Calculated properties

compound & symmetry & case & expt. & method & remark & result \\
\hline
ordered PtGe$_{0.5}$Si$_{0.5}$ & - & (001) thin film, ≈7-Å-thick layer with the outermost Ge substituted by Sn, indices in the ordered crystal's lattice basis & - & DFT (PBEsol) & - & work function Φ 4.71 eV \\
CaLa3Sn2 & P-3m1 & - & - & DFT (PBEsol) & doubtful: it includes the strain energy of another functional's geometry & ΔE$_{f}$ -0.61 eV/atom \\
SrBiO2I & Cmcm & (100) surface, 11.7 Å film & - & DFT (PBEsol) & - & CBM depth below vacuum 4.42 eV \\
BAs & Fmm2 & 2D sheet, 1-layer-thick film & - & hybrid DFT (HSE06) & - & valence band maximum below the vacuum level 5.23 eV \\
rutile (TiO$_{2}$) & - & (101) slab, 7.4-Å-thick slab & TiO2 (rutile, P42/mnm): electron affinity = 4 eV (single crystal, vacuum-reduced n-type, derived using Au work function 4.9 eV, Au Schottky barrier height) & DFT (PBEsol) & - & CBM depth below vacuum 4.57 eV \\
Al4PSb2As & I-4 & - & - & DFT (PBEsol) & - & ΔE$_{f}$ -0.28 eV/atom \\
Ag$_{3}$In$_{3}$Sn$_{2}$ & P3m1 & substitutional Zn on the In site (ZnIn) (next to 9 In and 3 Sn), 1 in every 12 substituted & - & DFT-LDA & - & average DOS within approximately ±0.4 eV of the Fermi level 0.390 states/eV per atom \\
ZrGe$_{3}$Si$_{2}$N$_{8}$ & Imm2 & substitutional Ga on the Ge site (GaGe) (6-fold site), 1 in every 6 substituted & - & DFT-LDA & doubtful: the moment doesn't fit the electron count, so bands are partly filled on this k-mesh & total spin moment per cell 0.816 Bohr magnetons; largest local magnetic moment (spin contribution) 0.176 Bohr magnetons \\